Calculated properties

We ran HSE06 on CrMgCa2O6 (I4/m) and found that its calculated band gap is 1.7 eV.
When MoW2Ta (Immm) is calculated with MS-PBEl, the volume is 16 Å³ per atom.
When FeB2 (Pnma) (at 20 GPa) is calculated with HSE06, the calculated smallest direct gap is 1.484 eV.
When Zn4BeS5 (I-4m2) (under biaxial strain of -1.2% in the (001) plane) is calculated with HSE06, the lowest optical phonon at the zone centre (negative if imaginary) is 71.73 cm⁻¹.